{"compound": "ZrO2", "space_group": "P42/nmc", "system": "tetragonal structure, in tension along [110], other stresses relaxed", "method": "DFT (r2SCAN)", "remark": "past the first instability in r2SCAN", "d(Zr–O) of the most stretched bond at tensile strain ε = 35% [Å]": 2.985, "d(Zr–O) of the most stretched bond at tensile strain ε = 37.5% [Å]": 3.036, "d(Zr–O) of the most stretched bond at tensile strain ε = 40% [Å]": 3.093, "d(Zr–O) of the most stretched bond at tensile strain ε = 42.5% [Å]": 3.136, "d(Zr–O) of the most stretched bond at tensile strain ε = 45% [Å]": 3.193, "d(Zr–O) of the most stretched bond at tensile strain ε = 47.5% [Å]": 3.221}